* (001)-oriented Nb2HfCN2 surface in Immm, thickness t = 9.4 Å: PBEsol mean distance to the nearest neighbour 2.141 Å, distance between the film's outermost nuclei 7.752 Å, shortest distance between two atoms 2.064 Å
* Zn2SeTe in R3m, (11-20) surface, 8.3 Å film: PBEsol mean distance to the nearest neighbour 2.449 Å, distance between the film's outermost nuclei 6.994 Å, shortest distance between two atoms 2.385 Å
* NbSSe in P-3m1, 2D sheet, number of layers: 4: PBE+D3(BJ) mean distance to the nearest neighbour 2.505 Å, height between the outermost atoms 21.48 Å, mean spacing of the layers 6.055 Å
* (11-20)-oriented ordered MgS0.5Se0.5 surface in P3m1, thickness t = 8.3 Å: PBE mean distance to the nearest neighbour 2.451 Å, distance between the film's outermost nuclei 6.793 Å, shortest distance between two atoms 2.369 Å
* PtSnS4 in C2/m, 2D sheet, number of layers: 2: PBE+D3(BJ) mean distance to the nearest neighbour 2.427 Å, height between the outermost atoms 8.277 Å, mean spacing of the layers 5.452 Å
* (001)-oriented Sn4Pd surface in Ccce, thickness t = 6.4 Å: PBEsol mean distance to the nearest neighbour 2.638 Å, distance between the film's outermost nuclei 4.925 Å, shortest distance between two atoms 2.614 Å
* (111)-oriented L12 MnNi3 surface, thickness t = 6.1 Å: PBEsol mean distance to the nearest neighbour 2.451 Å, distance between the film's outermost nuclei 4.143 Å, shortest distance between two atoms 2.445 Å
* CdZnSe2 in P3m1, (11-20) surface, 6.3 Å film: PBE mean distance to the nearest neighbour 2.488 Å, distance between the film's outermost nuclei 4.690 Å, shortest distance between two atoms 2.406 Å
* Ta2SnSe6 in C2/m, sheet, 1 layer: PBE+D3(BJ) mean distance to the nearest neighbour 2.640 Å, height between the outermost atoms 4.087 Å, lattice constant a 3.338 Å, lattice constant b 21.00 Å
* (010)-oriented TiO2 surface in Pnma, thickness t = 3.8 Å: PBE mean distance to the nearest neighbour 1.823 Å, distance between the film's outermost nuclei 2.351 Å, shortest distance between two atoms 1.818 Å
* (001)-oriented FeB-type HfSi surface, thickness t = 10.4 Å: PBEsol mean distance to the nearest neighbour 2.548 Å, distance between the film's outermost nuclei 9.455 Å, shortest distance between two atoms 2.412 Å
* GaAl2 in C2/m, (100) surface, 21.1 Å film: PBEsol mean distance to the nearest neighbour 2.828 Å, distance between the film's outermost nuclei 18.95 Å, shortest distance between two atoms 2.826 Å
* (010)-oriented Nb2TiZrN4 surface in C2/m, thickness t = 7.8 Å: PBE mean distance to the nearest neighbour 2.071 Å, distance between the film's outermost nuclei 6.299 Å, shortest distance between two atoms 1.978 Å
* (100)-oriented Ca5Sr surface in C2/m, thickness t = 9.7 Å: PBE mean distance to the nearest neighbour 3.859 Å, distance between the film's outermost nuclei 6.654 Å, shortest distance between two atoms 3.802 Å
* GaAl2P2As in P3m1, (11-20) surface, 3.9 Å film: PBEsol mean distance to the nearest neighbour 2.313 Å, distance between the film's outermost nuclei 2.619 Å, shortest distance between two atoms 2.282 Å
* (010)-oriented NiPdGe2 surface in Pmc21, thickness t = 18.0 Å: r²SCAN mean distance to the nearest neighbour 2.396 Å, distance between the film's outermost nuclei 16.88 Å, shortest distance between two atoms 2.346 Å